Calculated properties

r²SCAN+rVV10 gives the band of the Hf-O stretch of OH bonded to Hf (mixed with the motion of the slab's own bonds; one mode per cell) at the reacting site after the step O-HfBr3* + H2O → O-HfBr2(OH)* + HBr (earlier: HfBr4 binds at O-H and loses Br as HBr) on hydroxylated (101) face of α-cristobalite SiO$_2$ with 4.9 OH nm⁻² present as single silanols (cell area 1.6 nm²) (remark: not checked against measurements; the product may have lower forms; less sure, as it couples to atoms that were held) an IR band intensity per simulation cell (electric field along the surface normal) of 3.8 km/mol. r²SCAN+rVV10 gives vacancy-compensated Sn-doped rocksalt ZnO (Sn on 4.17% and vacancies on 4.17% of all cation sites) (cell and ions relaxed to zero stress, single Zn$_{44}$Sn$_2$O$_{48}$ SQS cell) an average volume per cation of 19.42 Å^3. LAK ΔSCF on r²SCAN geometries predicts that a Zn atom (with a share of the trapped electrons; neighbours O at 1.97, 2.11 and 2.15 Å; nearest metal Ga at 2.58 Å; 1.71 Å from the defect) at an O vacancy holding one H (charge -1; as H on metal; the missing O was bonded to 1 In, 1 Ga and 1 Zn; nearest metals Ga at 1.6 Å, Zn at 1.7 Å, In at 2.5 Å, Zn at 3.2 Å and Ga at 3.2 Å) in amorphous oxide with a metal composition of In:Ga:Zn = 1:2:1 (remark: not checked against measurements; a learned potential made the glass; metals trap two of the electrons, and in HSE06 such forms are almost never as stable as charge +1; without the cell's charged background, about 0.2 eV higher per unit of positive charge) has a Zn 2p BE shift vs. mean Zn BE of the defect-free film of -0.25 eV. HSE06 predicts that Si on As's site next to a vacancy of Ga in zinc-blende GaAs [F-43m] (net spin 0 μB at charge -2 and 1 μB at charge -3) (remark: the pair isn't bound at some charges) has a (2-/3-) charge transition level above the VBM of 1.16 eV and a (2-/3-) charge transition level below the CBM of 0.19 eV. LAK with a full core hole on r²SCAN geometries gives an O atom (neighbours In at 2.10 Å (which has 6 O), In at 2.18 Å (5 O), In at 2.21 Å (5 O), In at 2.24 Å (6 O)) in a-In$_2$O$_3$ (defect-free, melt-quenched sample 7, broadened by 1 eV, energy scale aligned to the experimental peak of ZnO) (remark: not checked against measurements; a learned potential made the glass) an oxygen K-edge photoabsorption cross section at peak 1 of 3 of 1.04 Mb, an oxygen K-edge photoabsorption cross section at peak 2 of 3 of 0.68 Mb and an O K-edge XAS peak height (absolute cross section, 3rd of 3 peaks) of 0.42 Mb. r2SCAN gives Ge on Si's site next to Hf on Si's site in β-Si3N4 [P63/m] (charge -2) (remark: such values missed their lab check) an initial-state N 1s core-level binding energy shift relative to the pristine crystal for an atom 1.2 Å from the defect center of -2.31 eV, an initial-state N 1s core-level binding energy shift relative to the pristine crystal for an atom 1.9 Å from the defect center of -0.84 eV, a N 1s binding energy shift from the defect-free crystal in the initial-state approximation, for one atom 2.4 Å from the defect centre (lower value of 2 site types at this distance) of -1.88 eV, an initial-state ΔE$_B$(N 1s) w.r.t. perfect crystal (one atom at r = 2.4 Å from defect center, higher-valued of 2 site types at this r) of -1.77 eV, an initial-state Si 2p core-level binding energy shift relative to the pristine crystal for an atom 2.7 Å from the defect center of -1.40 eV and an initial-state N 1s core-level binding energy shift relative to the pristine crystal for an atom 2.9 Å from the defect center of -1.71 eV. HISS gives the $\mathrm{Mg_{Hf}}$–$\mathrm{V_{O}}$ center in monoclinic HfO$_2$ (O site in a shell of 3 Hf, mean radius 2.08 Å, charge states 0 and -1 with net moments of 0 μB and 1 μB respectively, the 0 state being metastable) (remark: the host also self-traps holes; such values missed their lab check) a vertical emission energy for radiative hole capture at charge state -1 of 3.74 eV and an E$_{opt}$ (vertical), hole photoionization to the valence band from charge 0 of 6.29 eV. harmonic transition-state theory on optB88-vdW//rev-vdW-DF2 predicts that the reaction Ti(N(CH3)2)4* → Ti(CH3NCH2)(N(CH3)2)3* + H* on Si-terminated C54-TiSi2(111) precovered with 5.5 I per nm² (1.82 nm² cell) (remark: the same calculation in rev-vdW-DF2 missed its lab check on clean surfaces' barriers; the barrier may be too high, as the path starts above the reactants' lowest state; any barrier to entering the layer is left out; may be too fast, as any rise to the separated fragments isn't counted) has a log10 of the unblocked reaction probability per gas-surface encounter at 300 °C (no blocking by the layer) of -4.2.